DFT results

At the rev-vdW-DF2 level, CH3C(O)CHC(CH2)O adsorbed on θ-CuAl2(001) with Al termination shows a closest C(ads)–Al(surf) contact of 2.07 angstrom, a closest O(ads)–Al(surf) contact of 1.82 angstrom, a d_max(C-C) within the adsorbate of 1.51 angstrom and a largest C-O bond length inside the adsorbate of 1.54 angstrom.